We ran optB88-vdW//rev-vdW-DF2 on SiH2Cl2 adsorbed on Ru/Si-terminated CsCl-type RuSi(110) precovered with 16.5 Ru per nm² (0.97 nm² cell) (remark: the same calculation in rev-vdW-DF2 missed its lab check on clean surfaces; the program warned about an electronic state; an adsorbed state may be short-lived; it may split as it lands) and found that its adsorption energy E_ads (negative = bound) is -0.78 eV.
We ran RPBE//rev-vdW-DF2 on NO adsorbed on Rh(100) (remark: the same calculation in rev-vdW-DF2 missed its lab check) and found that its adsorption energy E_ads (negative = bound) is -2.16 eV and its formation energy referenced to gas-phase NH3, H2O and H2 is 1.94 eV.
When Hf(NEtMe)4 adsorbed on Si0.5Ge0.5(100), with OH on each dimer's Si and H on its Ge, on alternate sides of the row (coverage 0.41 per nm², intact) is calculated with rev-vdW-DF2//r2SCAN+rVV10 (remark: not checked against measurements; one random arrangement of the alloy; at best metastable, as a reacted form is lower in r2SCAN+rVV10), the adsorption energy (negative if bound) is -0.89 eV.
When atomic F adsorbed on Si-terminated Mo3Si(110) precovered with 14.8 Si per nm² (1.35 nm² cell) is calculated with RPBE//rev-vdW-DF2 (remark: the same calculation in rev-vdW-DF2 missed its lab check on clean surfaces; the surface itself rearranges; the layer rearranges into a higher form than its reference, and a lower one may exist; an adsorbed state may be short-lived; the layer has a lower arrangement that the search missed), the adsorption energy E_ads (negative = bound) is -4.78 eV and the weakening of adsorption relative to the clean surface (positive if weaker) is -0.08 eV.
When MoO2I2 on B/Mo(321) at an B precoverage of 16.2 atoms/nm² (1.11 nm² cell) is calculated with rev-vdW-DF2 (remark: this method missed its lab check on clean surfaces; it may split as it lands; the search may have missed a lower arrangement of the layer), the adsorption energy E_ads (negative = bound) is -3.73 eV.
When SiH2I2* on Ni–Si-terminated NiSi(111) with 1.9 preadsorbed Cp groups per nm² (1.54 nm² cell) is calculated with optB88-vdW//rev-vdW-DF2 (remark: the same calculation in rev-vdW-DF2 missed its lab check on clean surfaces; an adsorbed state may be short-lived), the adsorption energy E_ads (negative = bound) is -0.79 eV.
We ran optB88-vdW//rev-vdW-DF2 on N2 adsorbed on Ru(0001) precovered with 1.9 (Cp) per nm² (1.59 nm² cell) (remark: the same calculation in rev-vdW-DF2 missed its lab check on clean surfaces) and found that its adsorption energy E_ads (negative = bound) is -0.85 eV.
We ran RPBE//rev-vdW-DF2 on Cl(ads) on Al3Ta(110) (Al termination, I precoverage 2.9 nm⁻²) (1.4 nm² cell) (remark: the same calculation in rev-vdW-DF2 missed its lab check on clean surfaces) and found that its adsorption energy E_ads (negative = bound) is -3.27 eV and its weakening of adsorption relative to the clean surface (positive if weaker) is 0.27 eV.
We ran r2SCAN+rVV10//rev-vdW-DF2 on H2 adsorbed on Al-terminated γ-TiAl(110) precovered with 13.9 N per nm² (1.37 nm² cell) (remark: the same calculation in rev-vdW-DF2 missed its lab check on clean surfaces; the surface itself rearranges; the layer rearranges into a lower form than its reference; an adsorbed state may be short-lived; the layer has a lower arrangement that the search missed; may include a further rebuilding of the surface; the slab's lower magnetic state isn't used) and found that its adsorption energy E_ads (negative = bound) is -0.28 eV and its weakening of adsorption relative to the clean surface (positive if weaker) is -0.24 eV.
We ran RPBE-D3//r2SCAN+rVV10 on dicobalt hexacarbonyl tert-butylacetylene adsorbed on fluorinated bixbyite In2O3(111), with 3.4 bridging F per nm² (coverage 0.56 per nm², intact) (remark: not checked against measurements) and found that its adsorption energy (negative if bound) is -0.82 eV.
We ran rev-vdW-DF2 on SiH3Cl on Si-terminated TaSi2(10-12) with 11.8 preadsorbed Si atoms per nm² (1.53 nm² cell) (remark: this method missed its lab check on clean surfaces) and found that its adsorption energy E_ads (negative = bound) is -0.43 eV.
When SiCl3F(ads) on HfSi(210) (Si-term., b < c < a) is calculated with r2SCAN+rVV10//rev-vdW-DF2 (remark: the same calculation in rev-vdW-DF2 missed its lab check), the adsorption energy E_ads (negative = bound) is -0.65 eV and the formation energy referenced to gas-phase HF, SiH4, HCl and H2 is -4.51 eV.